Simulation summary

[DFT (PBEsol)] HfTi3Si4 (space group Pm), +1% biaxial strain in the (001) plane: average DOS within approximately ±0.2 eV of the Fermi level = 0.292 states/eV per atom, energy difference ΔE with respect to the unstrained lattice = 2.667 meV atom⁻¹, average in-plane stress (tensile positive) = 2.844 GPa
[vdW-DF-cx] Sn3CuO4 (space group P4mm): average DOS within approximately ±0.2 eV of the Fermi level = 0.216 states/eV per atom
[DFT (PBEsol)] HfZr2NbN4 (space group Cmmm): average DOS within approximately ±0.2 eV of the Fermi level = 0.365 states/eV per atom
[DFT-LDA] B2 ScRu (space group Pm-3m), +1% biaxial strain in the (111) plane: average DOS within approximately ±0.2 eV of the Fermi level = 0.910 states/eV per atom, mean carrier speed at the Fermi energy = 5.237 10⁵ m/s, energy difference ΔE with respect to the unstrained lattice = 2.373 meV atom⁻¹, average in-plane stress (tensile positive) = 2.222 GPa